Calculated properties

Within r²SCAN, VMn2Si (space group P4/mmm) (+3% biaxial strain in the (001) plane, other dimensions held) (remark: doubtful) is found to have a density of states within about 0.2 eV of the Fermi level of 0.598 states/eV per atom, a mean Fermi velocity of 3.384 10⁵ m/s, a spin polarisation near the Fermi level of -22.51 % and a largest spin moment on one atom of 2.828 μB.

ScTi4Tl5 (space group P4/mmm) was studied in PBEsol (remark: doubtful), where its density of states within about 0.2 eV of the Fermi level equals 0.814 states/eV per atom.